Formula	Symmetry	Method	Result
NdMg12	No. 139	r²SCAN	intraband plasma frequency 4.27 eV; RMS Fermi velocity 7.02 ×10⁵ m/s; ρ0 × λ 20.4 ×10⁻¹⁶ Ω m²; lowest free-carrier plasma energy 3.58 eV; maximum plasma frequency 5.40 eV; ρ0λ along the best axis 13.8 ×10⁻¹⁶ Ω m²
BaMn2Ge2	No. 139	r²SCAN	wavelength at the reflectance minimum 480 nm; R_min at the reflectivity dip 39 %